DFT results

A surface Hf atom (bonded to 7 O; 1.8 Å below the adsorbate-free surface's top heavy atom) beside reacted CF3COOH (split into C2F3O2 (on Hf) and H (on O)) on monoclinic HfO2(-111) hydroxylated to 2.3 bridged and 2.3 terminal OH groups/nm² (surface coverage 0.76 nm⁻²) was studied in PBEsol ΔSCF on r2SCAN+rVV10 geometries (remark: its lab check passed, but had no case like this; its calibration, in a metal, may not carry over; other products may be lower; less sure for a transition metal in a compound), where its Hf 4f7/2 BE (vs. E_vac of the adsorbate-free surface, one-point calibration to experiment) equals 21.14 eV.
An H on metal at an O vacancy holding two H (charge 0) in amorphous InGaZnO4 of low density (5.53 g/cm³) was studied in DFT-r2SCAN (remark: such values missed their lab check, which had only other elements; a learned potential made the glass; some sites aren't minima in HSE06; some sites include a lasting rearrangement of the glass), where its ²H C_Q magnitude (mean of 16 sites) equals 0.067 MHz, its lowest absolute value of C_Q(²H) across 16 sites equals 0.039 MHz, its ²H nuclear quadrupole coupling constant C_Q (absolute value, maximum over 16 sites) equals 0.085 MHz, its variability (1 SD) in the magnitude of the ²H QCC (C_Q) across 16 sites equals 0.012 MHz, its size of the quadrupole coupling C_Q of ²H (mean over the 3 sites where it's bonded to 1 Ga and 1 Zn) equals 0.079 MHz and its size of the quadrupole coupling C_Q of ²H (mean over the 3 sites where it's bonded to 1 In) equals 0.066 MHz.
Within DFT (LDA), Lu-doped polar orthorhombic ZrO2 (Pca2₁) with Lu on 6.25% of cation sites and charge-compensating vacancies on 1.56% of O sites (fully relaxed Zr30Lu2O63 supercell, one special quasi-random structure) (remark: not checked against measurements) is found to have a Hill-averaged bulk modulus of 222 GPa and a shear modulus (Voigt–Reuss–Hill average) of 102 GPa.
δ′-LiAl3 in Pm-3m, no. 221 (r2SCAN-optimized geometry) was studied in DFT-PBEsol, where its ρλ at constant λ equals 7.97 ×10⁻¹⁶ Ω m².